First-principles data

BeBrCl (Pccm, orthorhombic) (2/2 superlattice) was studied in PBE+D3(BJ), where its B_0 equals 11 GPa.

Within GGA-PBE, ZrWN2 (P-3m1) is found to have a computed band gap E_g of 0.00 eV.